With r2SCAN+SOC, we obtain for MoSi2-type AlAu2 a V/N of 16.3 Å³ per atom.
With HISS, we obtain for monoclinic WVO4 (No. 11) (4 + 4 superlattice) a maximum site-projected spin moment of 1.361 Bohr magnetons.
Calculations on monoclinic AlGaIn2Sb4 (No. 8) with PET-OMAD-S (machine-learned potential) yield a Debye temperature derived from elastic moduli of 222.5 K.
With MACE-MPA-0 (machine-learned potential), we obtain for rhombohedral Cd3CoMg2 (No. 166) a V/N of 20.0 Å³ per atom.